Calculated properties

NaAgLiRhH6 [F-43m] by HISS (remark: doubtful: it includes the strain energy of another functional's geometry) => enthalpy of mixing ΔH_mix from the Fm3̄m end members Na₂LiRhH₆ and Ag₂LiRhH₆ -6.546 meV/atom